{"compound": "AgAu7In2Sb2", "space_group": "C2/m", "method": "r2SCAN", "volume-normalised absorption cross-section of a small spherical particle in water over 400–700 nm [μm²/μm³]": 17, "volume-normalised absorption cross-section of a small spherical particle in water over 700–1350 nm [μm²/μm³]": 2.0}
{"compound": "Nb2Se3", "space_group": "P21/m", "method": "r2SCAN", "volume-normalised absorption cross-section of a small spherical particle in water over 400–700 nm [μm²/μm³]": 11, "volume-normalised absorption cross-section of a small spherical particle in water over 700–1350 nm [μm²/μm³]": 6.0}
{"compound": "GdIn", "space_group": "P4/mmm", "method": "r2SCAN", "volume-normalised absorption cross-section of a small spherical particle in water over 400–700 nm [μm²/μm³]": 16, "volume-normalised absorption cross-section of a small spherical particle in water over 700–1350 nm [μm²/μm³]": 6.8}
{"compound": "Ca2Pd5In", "space_group": "I4/mmm", "method": "r2SCAN", "volume-normalised absorption cross-section of a small spherical particle in water over 400–700 nm [μm²/μm³]": 17, "volume-normalised absorption cross-section of a small spherical particle in water over 700–1350 nm [μm²/μm³]": 4.3}
{"compound": "CaCoGe2", "space_group": "Cmcm", "method": "r2SCAN", "volume-normalised absorption cross-section of a small spherical particle in water over 400–700 nm [μm²/μm³]": 16, "volume-normalised absorption cross-section of a small spherical particle in water over 700–1350 nm [μm²/μm³]": 7.6}
{"compound": "Ca3PtAl3Sn2", "space_group": "P-62m", "method": "r2SCAN", "volume-normalised absorption cross-section of a small spherical particle in water over 400–700 nm [μm²/μm³]": 16, "volume-normalised absorption cross-section of a small spherical particle in water over 700–1350 nm [μm²/μm³]": 3.7}
{"compound": "Y3GeTe2", "space_group": "C2/c", "method": "r²SCAN+rVV10", "volume-normalised absorption cross-section of a small spherical particle in water over 400–700 nm [μm²/μm³]": 13, "volume-normalised absorption cross-section of a small spherical particle in water over 700–1350 nm [μm²/μm³]": 10}
{"compound": "Ba2Pd4ZnAs3", "space_group": "P-4m2", "method": "r2SCAN", "volume-normalised absorption cross-section of a small spherical particle in water over 400–700 nm [μm²/μm³]": 27, "volume-normalised absorption cross-section of a small spherical particle in water over 700–1350 nm [μm²/μm³]": 7.8}